Relaxed structures from a DFT study of a free-standing (0001) film of 6 cation layers cut from wurtzite (P63mc) ZnO; 2×2 cell, with 4 × (Cl⁻ added on the positive face and H⁺ added on the negative face) per 36 Å² cell

They can include metastable forms, forms that only their symmetry keeps from distorting, and reference structures, such as a clean host or a free molecule. Many lattices were held, and may come from another functional. Learned potentials proposed many of the starting structures, and made any amorphous part.

A film (4 Cl, 4 H, 24 O and 24 Zn atoms), relaxed in r2SCAN+rVV10:
56
Lattice="6.4613 0 0 3.2307 5.5957 0 0 0 32.6" pbc="T T F"
H 5.309 1.21 6.984
O 4.989 1.018 7.867
H 5.659 1.404 8.535
H 3.596 1.652 8.947
H 8.075 5.084 8.946
O 4.838 4.658 9.676
O 3.272 1.808 9.857
O 6.327 1.787 9.9
O 8.049 4.726 9.857
Zn 1.522 0.861 10.27
Zn 6.353 3.685 10.271
Zn 3.3 3.769 10.3
Zn 4.88 0.952 10.935
O 1.633 0.946 12.285
O 3.2 3.711 12.282
O 6.482 3.738 12.285
Zn 3.323 1.799 12.86
Zn 6.449 1.857 12.861
Zn 4.842 4.66 12.873
Zn 8.067 4.775 12.856
O 3.248 1.856 14.817
O 6.453 1.86 14.821
O 4.846 4.663 14.844
O 8.081 4.681 14.812
Zn 3.227 3.727 15.449
Zn 1.62 0.934 15.458
Zn 4.85 0.932 15.502
Zn 6.468 3.735 15.451
O 1.614 0.935 17.428
O 3.228 3.725 17.417
O 6.47 3.736 17.419
O 4.842 0.923 17.452
Zn 3.229 1.869 18.079
Zn 6.458 1.873 18.059
Zn 4.845 4.656 18.057
Zn 8.084 4.65 18.092
O 3.23 1.862 20.042
O 6.426 1.879 20.018
O 4.842 4.65 20.025
O 8.094 4.643 20.057
Zn 1.586 0.935 20.614
Zn 4.839 0.918 20.684
Zn 3.247 3.715 20.724
Zn 6.46 3.734 20.687
O 1.528 0.965 22.552
O 4.832 0.892 22.657
O 3.283 3.687 22.703
O 6.476 3.743 22.659
Zn 3.189 1.788 23.314
Zn 6.425 1.871 23.261
Zn 8.097 4.638 23.34
Zn 4.879 4.714 23.323
Cl 2.756 0.266 25.096
Cl 6.226 1.993 25.553
Cl 4.196 3.165 25.613
Cl 8.698 4.296 25.616

A film (4 Cl, 4 H, 24 O and 24 Zn atoms), relaxed in r2SCAN+rVV10:
56
Lattice="6.4613 0 0 3.2307 5.5957 0 0 0 32.8" pbc="T T F"
H 6.187 5.429 7.008
O 6.438 5.575 7.922
H 5.718 5.16 8.494
H 3.412 1.557 9.089
H 7.905 4.965 9.089
O 4.888 4.681 9.813
O 3.251 1.814 10.015
O 8.047 4.698 10.016
O 6.316 1.776 10.142
Zn 3.322 3.777 10.426
Zn 1.493 0.885 10.503
Zn 6.364 3.64 10.504
Zn 4.863 0.937 11.061
O 3.21 3.712 12.408
O 1.636 0.934 12.494
O 6.477 3.74 12.495
Zn 3.34 1.795 13.023
Zn 6.433 1.843 13.031
Zn 8.076 4.787 13.018
Zn 4.832 4.65 13.075
O 3.252 1.86 14.983
O 6.452 1.857 14.995
O 4.845 4.66 15.036
O 8.09 4.68 14.977
Zn 1.624 0.939 15.629
Zn 3.225 3.724 15.634
Zn 6.477 3.733 15.619
Zn 4.85 0.93 15.673
O 1.619 0.939 17.601
O 4.846 0.924 17.624
O 3.232 3.727 17.599
O 6.476 3.738 17.59
Zn 6.462 1.876 18.235
Zn 4.852 4.659 18.23
Zn 3.234 1.869 18.255
Zn 8.087 4.654 18.269
O 3.242 1.869 20.217
O 6.437 1.885 20.194
O 4.855 4.658 20.2
O 8.105 4.65 20.235
Zn 1.599 0.943 20.791
Zn 4.849 0.925 20.863
Zn 3.261 3.723 20.899
Zn 6.471 3.74 20.864
O 1.545 0.977 22.73
O 4.848 0.903 22.835
O 6.492 3.753 22.836
O 3.3 3.698 22.878
Zn 6.442 1.883 23.44
Zn 3.206 1.8 23.491
Zn 8.114 4.649 23.515
Zn 4.896 4.725 23.499
Cl 2.771 0.274 25.274
Cl 6.238 2.001 25.731
Cl 4.207 3.174 25.79
Cl 8.71 4.303 25.792

A film (4 Cl, 4 H, 24 O and 24 Zn atoms), relaxed in r2SCAN+rVV10:
56
Lattice="6.4613 0 0 3.2307 5.5957 0 0 0 32.9" pbc="T T F"
H 1.081 1.248 6.988
O 1.393 1.06 7.875
H 7.176 1.453 8.513
H 3.066 1.787 9.029
H 4.832 4.846 9.029
O 6.476 1.858 9.943
O 3.255 1.87 9.979
O 4.855 4.641 9.979
Zn 4.955 0.72 10.49
Zn 6.701 3.744 10.49
Zn 2.926 3.907 10.514
Zn 1.563 0.964 10.689
O 4.85 0.923 12.477
O 3.231 3.731 12.467
O 6.473 3.734 12.477
O 1.631 0.925 12.599
Zn 6.439 1.88 13.147
Zn 3.271 1.88 13.15
Zn 4.855 4.623 13.15
Zn 8.077 4.664 13.16
O 3.24 1.869 15.116
O 6.458 1.868 15.115
O 4.848 4.655 15.115
O 8.081 4.662 15.116
Zn 1.618 0.932 15.745
Zn 4.848 0.93 15.764
Zn 3.232 3.731 15.765
Zn 6.465 3.731 15.764
O 1.615 0.934 17.718
O 4.844 0.924 17.726
O 3.232 3.731 17.726
O 6.47 3.739 17.726
Zn 3.234 1.866 18.364
Zn 6.456 1.87 18.352
Zn 4.848 4.662 18.364
Zn 8.085 4.66 18.39
O 3.238 1.869 20.33
O 6.431 1.886 20.312
O 4.85 4.66 20.33
O 8.1 4.653 20.356
Zn 1.595 0.948 20.91
Zn 4.844 0.927 20.985
Zn 3.254 3.721 21.018
Zn 6.468 3.74 20.986
O 1.539 0.981 22.848
O 4.842 0.905 22.957
O 3.294 3.699 22.998
O 6.488 3.755 22.957
Zn 3.2 1.802 23.615
Zn 6.436 1.885 23.56
Zn 8.109 4.65 23.635
Zn 4.89 4.729 23.615
Cl 2.757 0.278 25.394
Cl 6.23 2.003 25.852
Cl 4.202 3.174 25.911
Cl 8.703 4.306 25.912

A film (4 Cl, 4 H, 24 O and 24 Zn atoms), relaxed in r2SCAN+rVV10:
56
Lattice="6.4613 0 0 3.2307 5.5957 0 0 0 32.8" pbc="T T F"
H 5.33 2.52 6.983
O 4.976 2.722 7.852
H 5.635 2.342 8.529
H 3.471 2.01 8.951
H 4.841 4.383 8.951
O 3.264 1.895 9.896
O 6.387 1.908 9.858
O 4.838 4.619 9.896
Zn 1.528 0.984 10.379
Zn 4.93 0.693 10.474
Zn 6.71 3.778 10.474
Zn 2.915 3.913 10.486
O 1.62 0.93 12.347
O 4.843 0.918 12.434
O 3.22 3.737 12.42
O 6.473 3.741 12.434
Zn 3.228 1.863 13.033
Zn 6.464 1.864 13.033
Zn 4.847 4.667 13.033
Zn 8.074 4.665 13.123
O 3.227 1.864 15.004
O 6.464 1.864 15.007
O 4.845 4.668 15.004
O 8.079 4.662 15.065
Zn 1.616 0.933 15.665
Zn 4.845 0.944 15.664
Zn 3.242 3.724 15.666
Zn 6.451 3.727 15.664
O 1.614 0.934 17.632
O 4.842 0.929 17.627
O 3.236 3.728 17.628
O 6.463 3.737 17.627
Zn 3.234 1.868 18.275
Zn 6.453 1.871 18.258
Zn 4.846 4.661 18.275
Zn 8.084 4.66 18.275
O 3.238 1.871 20.238
O 6.433 1.887 20.217
O 4.849 4.661 20.238
O 8.101 4.654 20.247
Zn 1.595 0.949 20.817
Zn 4.845 0.926 20.884
Zn 3.25 3.724 20.923
Zn 6.471 3.742 20.884
O 1.543 0.982 22.755
O 4.845 0.907 22.856
O 3.295 3.702 22.902
O 6.491 3.757 22.856
Zn 3.204 1.804 23.518
Zn 6.438 1.888 23.461
Zn 4.893 4.729 23.518
Zn 8.11 4.653 23.537
Cl 2.772 0.274 25.295
Cl 6.236 2.006 25.751
Cl 4.202 3.18 25.813
Cl 8.708 4.309 25.817
